Computed values

MgCa3F8 in Immm; r²SCAN; shear modulus (Hill average) 23.61 GPa; Young's modulus (Hill average) 64.29 GPa; energy of mixing from MgF2 and CaF2 in the P42/mnm structure 24.12 meV/atom; Poisson's ratio (Hill average) 0.361; longitudinal speed of sound in a polycrystal 6.199 km/s; transverse speed of sound in a polycrystal 2.888 km/s
CsRb2TcO4 in I-42m; SG4; shear modulus (Hill average) 9.80 GPa; Young's modulus (Hill average) 26.26 GPa; elastic constant C11 65.32 GPa; elastic constant C12 21.38 GPa; elastic constant C13 19.65 GPa; elastic constant C33 24.76 GPa
Cd5SSeTe3 in R3m; PET-OMat-S (machine-learned potential); shear modulus (Hill average) 14.14 GPa; Young's modulus (Hill average) 37.80 GPa; elastic constant C11 60.71 GPa; elastic constant C12 28.35 GPa; elastic constant C13 25.14 GPa; elastic constant C33 67.61 GPa
CaTi2Ga4 in I4/mmm; PET-OMat-S (machine-learned potential); shear modulus (Hill average) 52.15 GPa; Young's modulus (Hill average) 127.3 GPa; elastic constant C11 136.6 GPa; elastic constant C12 64.26 GPa; elastic constant C13 36.03 GPa; elastic constant C33 139.6 GPa
Ca2BiPO6 in Cmc21; MACE-MPA-0+D3(BJ) (machine-learned potential); shear modulus (Hill average) 34.48 GPa; Young's modulus (Hill average) 89.52 GPa; highest zone-centre vibration of the computed cell 999.0 cm⁻¹; Poisson's ratio (Hill average) 0.298; longitudinal speed of sound in a polycrystal 4.947 km/s; transverse speed of sound in a polycrystal 2.653 km/s
ZnBeGe2As4 in C2; PET-MAD-S 1.6 (machine-learned potential); shear modulus (Hill average) 44.57 GPa; Young's modulus (Hill average) 109.6 GPa; highest zone-centre vibration of the computed cell 507.4 cm⁻¹; Poisson's ratio (Hill average) 0.229; longitudinal speed of sound in a polycrystal 5.002 km/s; transverse speed of sound in a polycrystal 2.964 km/s
Sc2Sb2S3Te3 in Pm; PET-OMAD-S+D3(BJ) (machine-learned potential); shear modulus (Hill average) 22.73 GPa; Young's modulus (Hill average) 56.51 GPa; highest zone-centre vibration of the computed cell 293.7 cm⁻¹; Poisson's ratio (Hill average) 0.243; longitudinal speed of sound in a polycrystal 3.507 km/s; transverse speed of sound in a polycrystal 2.043 km/s
InGaAl2S6 in R3; PET-OMat-S (machine-learned potential); shear modulus (Hill average) 36.50 GPa; Young's modulus (Hill average) 95.69 GPa; highest zone-centre vibration of the computed cell 359.4 cm⁻¹; energy of mixing from InAlS3 and GaAlS3 in the R3c structure 3.983 meV/atom; Poisson's ratio (Hill average) 0.311; longitudinal speed of sound in a polycrystal 5.947 km/s
AlZn3 in R-3m; SevenNet-0 (machine-learned potential); shear modulus (Hill average) 9.39 GPa; Young's modulus (Hill average) 27.01 GPa; elastic constant C11 79.48 GPa; elastic constant C12 64.46 GPa; elastic constant C13 69.42 GPa; elastic constant C33 103.2 GPa
Sr3ScCrO6 in R-3c; GGA-PBEsol (remark: not the ground state); shear modulus (Hill average) 73.46 GPa; Young's modulus (Hill average) 183.8 GPa; elastic constant C11 213.6 GPa; elastic constant C12 79.25 GPa; elastic constant C13 55.76 GPa
Cu2SrBaSi2 in P-3m1; PET-OMAD-S (machine-learned potential); shear modulus (Hill average) 22.07 GPa; Young's modulus (Hill average) 58.41 GPa; elastic constant C11 90.05 GPa; elastic constant C12 58.18 GPa; elastic constant C13 31.04 GPa; elastic constant C33 81.40 GPa
CaPd12Sn3 in P4/mmm; MACE-MPA-0 (machine-learned potential); shear modulus (Hill average) 49.85 GPa; Young's modulus (Hill average) 132.7 GPa; elastic constant C11 178.7 GPa; elastic constant C12 106.3 GPa; elastic constant C13 107.3 GPa; elastic constant C33 175.2 GPa
CuAgSi4P6 in Cm; r²SCAN; shear modulus (Hill average) 53.24 GPa; Young's modulus (Hill average) 135.5 GPa; energy of mixing from CuSi2P3 and AgSi2P3 in the Imm2 structure 9.713 meV/atom; Poisson's ratio (Hill average) 0.272; longitudinal speed of sound in a polycrystal 6.982 km/s; transverse speed of sound in a polycrystal 3.905 km/s
Au4Ti in I4/m; r²SCAN; shear modulus (Hill average) 41.42 GPa; Young's modulus (Hill average) 114.5 GPa; elastic constant C11 201.2 GPa; elastic constant C12 130.0 GPa; elastic constant C13 153.7 GPa; elastic constant C33 191.5 GPa
Pt10NiPd in Cm; EAM (force field); shear modulus (Hill average) 63.15 GPa; Young's modulus (Hill average) 175.3 GPa; highest zone-centre vibration of the computed cell 205.4 cm⁻¹; Poisson's ratio (Hill average) 0.388; longitudinal speed of sound in a polycrystal 4.177 km/s; transverse speed of sound in a polycrystal 1.786 km/s
lutetium tantalate in C2/m; MACE-MPA-0 (machine-learned potential); shear modulus (Hill average) 49.21 GPa; Young's modulus (Hill average) 133.3 GPa; Poisson's ratio (Hill average) 0.354; longitudinal speed of sound in a polycrystal 5.302 km/s; transverse speed of sound in a polycrystal 2.520 km/s; elastic Debye temperature 342.2 K
BiSc2LiO6 in R3; SevenNet-l3i5 (machine-learned potential); shear modulus (Hill average) 52.47 GPa; Young's modulus (Hill average) 134.8 GPa; elastic constant C11 190.7 GPa; elastic constant C12 84.62 GPa; elastic constant C13 58.92 GPa; elastic constant C33 161.3 GPa
SrIrCoB2 in I-4m2; PET-OMat-S (machine-learned potential); shear modulus (Hill average) 62.63 GPa; Young's modulus (Hill average) 155.6 GPa; elastic constant C11 254.5 GPa; elastic constant C12 89.57 GPa; elastic constant C13 28.89 GPa; elastic constant C33 151.1 GPa
CuLaSrTe3 in P2_1/m; PET-OMat-S (machine-learned potential); shear modulus (Hill average) 16.27 GPa; Young's modulus (Hill average) 42.14 GPa; Poisson's ratio (Hill average) 0.295; longitudinal speed of sound in a polycrystal 3.174 km/s; transverse speed of sound in a polycrystal 1.712 km/s; elastic Debye temperature 176.4 K
Ni5Ir in P-62m; MACE-MPA-0 (machine-learned potential); shear modulus (Hill average) 91.99 GPa; Young's modulus (Hill average) 242.8 GPa; elastic constant C11 374.5 GPa; elastic constant C12 181.3 GPa; elastic constant C13 131.5 GPa; elastic constant C33 382.7 GPa
Sn2Pb2SeTe2S in Pm; PET-OMat-S (machine-learned potential); shear modulus (Hill average) 13.26 GPa; Young's modulus (Hill average) 34.44 GPa; highest zone-centre vibration of the computed cell 189.2 cm⁻¹; energy of mixing from Pb2Sn2SeTe3 and Pb2Sn2SeS3 in the R3m structure 18.52 meV/atom; Poisson's ratio (Hill average) 0.298; longitudinal speed of sound in a polycrystal 2.623 km/s
Ni4Pt4FeMn2 in Immm; SevenNet-0 (machine-learned potential) (remark: doubtful: it relaxed to a cell whose proportions differ from the given one's by over 8%); shear modulus (Hill average) 44.44 GPa; Young's modulus (Hill average) 122.2 GPa; highest zone-centre vibration of the computed cell 210.2 cm⁻¹; Poisson's ratio (Hill average) 0.375; longitudinal speed of sound in a polycrystal 4.064 km/s; transverse speed of sound in a polycrystal 1.818 km/s
Hg3STe2 in Imm2; PET-MAD-S 1.6 (machine-learned potential); shear modulus (Hill average) 12.92 GPa; Young's modulus (Hill average) 35.22 GPa; Poisson's ratio (Hill average) 0.363; longitudinal speed of sound in a polycrystal 2.802 km/s; transverse speed of sound in a polycrystal 1.299 km/s; elastic Debye temperature 137.0 K
Nb3TaB4 in Pm-3m; PET-OMat-S (machine-learned potential); shear modulus (Hill average) 131.5 GPa; Young's modulus (Hill average) 331.0 GPa; highest zone-centre vibration of the computed cell 576.1 cm⁻¹; energy of mixing from TaB and NbB in the Fm-3m structure -0.407 meV/atom; Poisson's ratio (Hill average) 0.258; longitudinal speed of sound in a polycrystal 6.898 km/s
Sc6ON4 in C2/m; SevenNet-l3i5 (machine-learned potential); shear modulus (Hill average) 95.56 GPa; Young's modulus (Hill average) 238.8 GPa; highest zone-centre vibration of the computed cell 539.3 cm⁻¹; energy of mixing from Sc6N5 and Sc6O5 in the C2/m structure -14.68 meV/atom; Poisson's ratio (Hill average) 0.250; longitudinal speed of sound in a polycrystal 8.386 km/s
Sn2Zn2Ag3CuS8 in P1; GGA-PBEsol; shear modulus (Hill average) 19.32 GPa; Young's modulus (Hill average) 52.73 GPa; highest zone-centre vibration of the computed cell 353.7 cm⁻¹; energy of mixing from Cu2ZnSnS4 and Ag2ZnSnS4 in the Pmc21 structure 3.980 meV/atom; Poisson's ratio (Hill average) 0.365; longitudinal speed of sound in a polycrystal 4.321 km/s
Ta2SrBa3O9 in P-3m1; SevenNet-l3i5 (machine-learned potential); shear modulus (Hill average) 50.88 GPa; Young's modulus (Hill average) 127.7 GPa; elastic constant C11 187.6 GPa; elastic constant C12 64.83 GPa; elastic constant C13 58.24 GPa; elastic constant C33 92.82 GPa
Au4Pd4Pt in I4/mmm; EAM (force field); shear modulus (Hill average) 38.69 GPa; Young's modulus (Hill average) 108.1 GPa; elastic constant C11 242.0 GPa; elastic constant C12 125.8 GPa; elastic constant C13 160.9 GPa; elastic constant C33 205.5 GPa
Mn2Hf3S8 in C2/m; PET-OMat-S (machine-learned potential); shear modulus (Hill average) 23.29 GPa; Young's modulus (Hill average) 61.39 GPa; highest zone-centre vibration of the computed cell 360.5 cm⁻¹; Poisson's ratio (Hill average) 0.318; longitudinal speed of sound in a polycrystal 4.037 km/s; transverse speed of sound in a polycrystal 2.085 km/s
Sr2ZnNP in P21/m; PET-OMAD-S (machine-learned potential); shear modulus (Hill average) 33.04 GPa; Young's modulus (Hill average) 82.73 GPa; Poisson's ratio (Hill average) 0.252; longitudinal speed of sound in a polycrystal 4.708 km/s; transverse speed of sound in a polycrystal 2.711 km/s; elastic Debye temperature 324.4 K
Cd8SeTe7 in Pmm2; Stillinger-Weber (force field); shear modulus (Hill average) 20.91 GPa; Young's modulus (Hill average) 54.13 GPa; highest zone-centre vibration of the computed cell 229.8 cm⁻¹; Poisson's ratio (Hill average) 0.294; longitudinal speed of sound in a polycrystal 3.499 km/s; transverse speed of sound in a polycrystal 1.889 km/s
SnMn2Mg3Br18 in P-1; MACE-MPA-0 (machine-learned potential); shear modulus (Hill average) 11.40 GPa; Young's modulus (Hill average) 27.97 GPa; highest zone-centre vibration of the computed cell 235.1 cm⁻¹; energy of mixing from MgSnBr6 and MgMnBr6 in the R-3 structure 2.989 meV/atom; Poisson's ratio (Hill average) 0.227; longitudinal speed of sound in a polycrystal 2.770 km/s